GeSi₃C₃Sn (Pm, no. 6), B_C (site 1 of 6), 16.7% B-doped by PBE+D3 => density of electronic states g(E) within roughly 0.4 eV on either side of the Fermi level 0.072 states/eV per atom
vanadium(III) nitride (P6₃/mmc, no. 194) by PBEsol+U => density of electronic states g(E) within roughly 0.4 eV on either side of the Fermi level 0.321 states/eV per atom
Fe₆Sn₃Si₂Ge (P6̄m2, no. 187) by PBEsol => density of electronic states g(E) within roughly 0.4 eV on either side of the Fermi level 0.890 states/eV per atom, spin polarisation in the vicinity of the Fermi level -50.25 %, maximum site-projected spin moment 1.407 μ_B, Fe₂SnGe–Fe₂SnSi mixing energy (P6̄m2 endmembers as reference) -14.24 meV per atom
AgFeO2 (R-3m) by RPBE => density of electronic states g(E) within roughly 0.4 eV on either side of the Fermi level 0.675 states/eV per atom, spin polarisation in the vicinity of the Fermi level -84.07 %, maximum site-projected spin moment 0.956 μ_B
Ti₄Al₂CN (P3̄m1, no. 164), Ga_Al, 12.5% Ga-doped by optB88-vdW => density of electronic states g(E) within roughly 0.4 eV on either side of the Fermi level 0.423 states/eV per atom
NbW2MoSe8 (P-6m2), neutral Se-on-W antisite, 36-atom cell by rev-vdW-DF2 => density of electronic states g(E) within roughly 0.4 eV on either side of the Fermi level 0.321 states/eV per atom
lithium osmium silver oxide LiOs₂AgO₆ (R32, no. 155), B_O (next to 1 Li and 2 Os), 1/24 substitution by PBE => density of electronic states g(E) within roughly 0.4 eV on either side of the Fermi level 0.522 states/eV per atom
Ti₂CN (P4/mmm, no. 123) by AM05 => density of electronic states g(E) within roughly 0.4 eV on either side of the Fermi level 0.307 states/eV per atom, TiN–TiC mixing energy (Fm3̄m endmembers as reference) -35.23 meV per atom